DFT results

diamond cubic silicon in Fd-3m, carbon–antimony complex (C_{i}–Sb_{Si}), charge +2, spin 1/2, about Cs symmetry, nucleus: Si with 1 C at 1.85 Å and 3 Si at 2.34 to 2.43 Å, 1.85 Å from the atom with the most spin
functional: PBEsol on HSE06 geometries
remark: another electronic state than HSE06's
N↑ − N↓ in the atom's Voronoi cell: 0.017 electrons

4H-SiC in P63mc, Cu on Si's site, 4H polytype, charge -2, spin 1/2, on the hexagonal site of Si, about Cs symmetry, nucleus: Si with 4 C at 1.85 to 1.91 Å, 3.05 Å from the atom with the most spin, mean of 2 alike
functional: DD-PBE0 on HSE06 geometries
N↑ − N↓ in the atom's Voronoi cell: 0.015 electrons

monoclinic hafnium oxide in P21/c, iron in an interstitial position (Fe_{i}), charge -1, spin 1/2, about C1 symmetry, nucleus: Hf with 7 O at 2.05 to 2.30 Å and 1 Fe at 2.62 Å, 2.62 Å from the atom with the most spin
functional: r2SCAN on HSE06 geometries
N↑ − N↓ in the atom's Voronoi cell: -0.058 electrons

β-Si3N4 in P63/m, C on N's site next to interstitial O, charge +2, spin 1/2, on the N site with 3 Si at a mean 1.73 Å, about C1 symmetry, nucleus: Si with 3 N at 1.70 to 1.72 Å and 1 C at 1.85 Å, 1.85 Å from the atom with the most spin
functional: DD-PBE0 on HSE06 geometries
N↑ − N↓ in the atom's Voronoi cell: 0.001 electrons

zinc-blende SiGe in F-43m, vacancy of Si next to interstitial H, an ordered alloy, charge 0, spin 1/2, about Cs symmetry, nucleus: Si with 4 Ge at 2.40 to 2.41 Å, 2.4 Å from the atom with the most spin, mean of 2 alike
functional: PBEsol on HSE06 geometries
N↑ − N↓ in the atom's Voronoi cell: 0.040 electrons

alpha-quartz silica, substitutional copper impurity at the silicon site (Cu_{Si}), charge -1, spin 1, about C2 symmetry, nucleus: Si with 4 O at 1.58 to 1.63 Å, 3.14 Å from the atom with the most spin, mean of 2 alike
functional: PBEsol on HSE06 geometries
N↑ − N↓ in the atom's Voronoi cell: 0.008 electrons

zinc blende gallium phosphide in F-43m, interstitial gallium (Ga_{i}), charge +2, spin 1/2, about Td symmetry, nucleus: P with 5 Ga at 2.41 to 2.46 Å, 2.41 Å from the atom with the most spin, mean of 4 alike
functional: HSE
N↑ − N↓ in the atom's Voronoi cell: 0.038 electrons
integrated s spin density inside the atomic PAW sphere: 0.004 electrons
p-projected spin magnetization within the atom's PAW sphere: 0.006 electrons
atomic d spin population ρ_d (PAW sphere): 0.010 electrons

sinoite (disilicon dinitride oxide), substitutional iron impurity at the silicon site (Fe_{Si}), charge +1, spin 3/2, about C1 symmetry, nucleus: Fe with 1 O at 1.74 Å and 3 N at 1.79 to 1.80 Å, part of the defect and with the most spin
functional: DD-PBE0 on HSE06 geometries
remark: the ground state is unsure
N↑ − N↓ in the atom's Voronoi cell: 3.358 electrons

rutile tin dioxide in P42/mnm, vacancy–vacancy complex (V_{Sn}–V_{O}), charge -1, spin 1/2, about C1 symmetry, nucleus: Sn with 6 O at 1.97 to 2.10 Å, 3.82 Å from the atom with the most spin
functional: PBEsol on HSE06 geometries
N↑ − N↓ in the atom's Voronoi cell: -0.001 electrons